Simulation summary

Compound, Space group, Theory, Result
ZrPtC, F-43m, r²SCAN, average volume per atom 16 Å3/atom
KAgPdBr6, R3, r²SCAN, average volume per atom 29 Å3/atom
perovskite BaHfS3, -, G0W0 from r2SCAN, theoretical smallest vertical QP gap minus fundamental QP gap (G₀W₀ without e–h interaction) 0.00 eV
L12 Pt3Zn, Pm-3m, PBE, modulus of rigidity 67 GPa; Young's modulus 181 GPa